LAK run on hexagonal TiBi [#194], started as P63/mmc (remark: doubtful: it includes the strain energy of another functional's geometry) finished: energy per atom referenced to the CsCl-type structure = -187.9 meV/atom
RPA@r2SCAN run on rhombohedral TaCu [#166] (remark: doubtful: it includes the strain energy of another functional's geometry) finished: energy per atom referenced to the CsCl-type structure = 95.76 meV/atom
LDA run on monoclinic PdIn [#12] (remark: doubtful: it includes the strain energy of another functional's geometry) finished: energy per atom referenced to the CsCl-type structure = -0.29 meV/atom
MEAM (force field) run on tetragonal VNi [#141] finished: energy per atom referenced to the CsCl-type structure = 43.56 meV/atom
MEAM (force field) run on rhombohedral PdCu [#166] finished: energy per atom referenced to the CsCl-type structure = 48.30 meV/atom
PET-MAD-S 1.6 (machine-learned potential) run on hexagonal AgSn [#194] finished: energy per atom referenced to the CsCl-type structure = -97.08 meV/atom
RPA@r2SCAN run on VRu [Imma] finished: energy per atom referenced to the CsCl-type structure = 51.10 meV/atom
PBEsol+D3(BJ)+U run on rhombohedral EuHg [#166] (remark: doubtful: it includes the strain energy of another functional's geometry) finished: energy per atom referenced to the CsCl-type structure = 249.8 meV/atom